Calculations on N-doped amorphous In-Ga-O (one N_O, In:Ga = 1:2) (O site, originally CN = 4 with r(Ga–O) = 1.89, 2.10 Å and r(In–O) = 2.21, 2.24 Å) with HISS (remark: a learned potential made the glass; not checked against measurements, and a related check on crystals missed; a single hole may be bound too weakly; one site in one model) yield a donor ionization energy (1+/0) of 1.13 eV, an E_c − ε(0/1-) of 1.37 eV, an ε(1+/0) − E_v of 2.60 eV and an acceptor ionization energy (0/1-) of 2.36 eV.

With HSE06 (relaxed in HSE06), we obtain for substitutional N at the O site in low-density amorphous InGaZnO4 (ρ = 5.24 g/cm³) (O site, d(Ga–O) = 1.81, 1.85 Å and d(Zn–O) = 2.01 Å in the defect-free cell) (remark: a learned potential made the glass; not checked against measurements, and a related check on crystals missed; one site in one model; may include the glass's own relaxation; includes a lasting rearrangement of the glass) an E_c − ε(0/1-) of 0.67 eV, an ε(1+/1-) − E_v of 1.57 eV and an acceptor ionization energy (0/1-) of 1.88 eV.

With DD-PBE0, we obtain for F-doped amorphous In-Ga-O (one F_O, In:Ga = 1:1) (site average) (remark: a learned potential made the glass; not checked against measurements; some sites trap no further electrons; some of its traps are shallow in r2SCAN, and may ionise in a larger cell) an E_c − ε(1+/1-) of -0.39 eV.

Calculations on N-doped amorphous In-Zn-O (one N_O, In:Zn = 2:1) (at an O site originally bonded to Zn at 1.87 Å, In at 2.04 Å, Zn at 2.05 Å) with HISS (remark: a learned potential made the glass; not checked against measurements, and a related check on crystals missed; a single hole may be bound too weakly; one site in one model) yield a donor ionization energy (1+/0) of 0.77 eV, an E_c − ε(0/1-) of 0.29 eV, an ε(1+/0) − E_v of 1.98 eV and an acceptor ionization energy (0/1-) of 2.45 eV.

With DD-PBE0, we obtain for oxygen interstitial (O_i) in amorphous In-Ga oxide with In:Ga = 1:5 (where at net charge 0 the defect is a peroxide dumbbell, its two O ends bound to Ga at 1.91/2.04 Å and 2.08/2.21 Å respectively) (remark: a learned potential made the glass; not checked against measurements, and a related check on crystals missed; a single hole may be bound too weakly; one site in one model; includes a lasting rearrangement of the glass) an E_c − ε(0/1-) of 1.38 eV, an E_c − ε(1-/2-) of 2.05 eV, an acceptor ionization energy (0/1-) of 3.04 eV and an ε(1-/2-) − E_v of 2.37 eV.

Calculations on a-InGaZnO (In:Ga:Zn = 1:4:1) with one O atom replaced by Cl (oxygen position formerly bound to gallium (1.91 Å), zinc (1.92 Å) and indium (2.44 Å)) with r2SCAN (remark: a learned potential made the glass; not checked against measurements; one site in one model; includes a lasting rearrangement of the glass) yield an E_c − ε(1+/1-) of -1.21 eV.

With HSE06, we obtain for N-doped amorphous In-Ga-O (one N_O, In:Ga = 3:1) (O site, originally CN = 4 with r(Ga–O) = 1.89, 1.98 Å and r(In–O) = 2.15, 2.45 Å) (remark: a learned potential made the glass; not checked against measurements, and a related check on crystals missed; a single hole may be bound too weakly; one site in one model) a donor ionization energy (1+/0) of -0.08 eV, an E_c − ε(0/1-) of 0.71 eV, an ε(1+/0) − E_v of 2.34 eV and an acceptor ionization energy (0/1-) of 1.56 eV.

With r2SCAN+rVV10, we obtain for C on N's site in free-standing monolayer h-BN (remark: the conduction band edge is a weakly bound state; such values missed their lab check) an E_c − ε(0/1-) of 2.65 eV.

With r2SCAN, we obtain for O interstitial in amorphous In-Ga-Zn-O (In:Ga:Zn = 10:1:1) (site that forms a peroxide in charge state 0, with one O bonded to In at 2.12 Å and Ga at 2.15 Å and the other to In at 2.17 and 2.18 Å) (remark: a learned potential made the glass; not checked against measurements, and a related check on crystals missed; the RPA puts such levels lower in energy; one site in one model) an E_c − ε(0/2-) of 0.54 eV.

Calculations on an interstitial O2 molecule in amorphous In-Ga-Zn oxide (In:Ga:Zn = 3:1:1) (site beside a cavity, triplet O2 when q = 0, no metal–O bond at either end) with HSE06 (remark: a learned potential made the glass; not checked against measurements, and a related check on crystals missed; one site in one model; includes a lasting rearrangement of the glass) yield an E_c − ε(0/2-) of 0.40 eV, an E_c − ε(0/1-) of 0.38 eV and an E_c − ε(1-/2-) of 0.42 eV.

With r2SCAN, we obtain for a-InGaZnO (In:Ga:Zn = 2:3:1) with one O atom replaced by N (O site, originally CN = 4 with r(Ga–O) = 1.95, 2.12 Å and r(In–O) = 2.13, 2.30 Å) (remark: a learned potential made the glass; not checked against measurements, and a related check on crystals missed; the RPA puts such levels lower in energy; one site in one model) an E_c − ε(1+/1-) of 0.75 eV.

Calculations on interstitial H in amorphous In-Zn oxide (In:Zn = 1:1) (162-atom sample no. 2) with HSE06 (relaxed in HSE06) (remark: a learned potential made the glass; not checked against measurements; the RPA puts such levels lower in energy) yield a (+1/-1) transition level below the conduction band minimum (most stable site for each charge state, hydride only for charge -1) of -1.07 eV.